Simulation summary

Within HSE06 on r2SCAN geometries, an O atom (bonded to 3 In and 1 Ga; 3.23 Å from the defect) at an O vacancy holding one H (charge -1; as H on metal; the missing O was bonded to 2 Ga and 1 Zn; nearest metals Zn at 1.5 Å, Ga at 1.7 Å, Ga at 2.1 Å, In at 3.3 Å and In at 3.8 Å) in low-density amorphous InGaZnO₄ (5.24 g/cm³) (remark: such values missed their lab check; a learned potential made the glass; metals trap two of the electrons, and in HSE06 such forms are almost never as stable as charge +1) is found to have a NQCC C_Q for ¹⁷O of 2.21 MHz.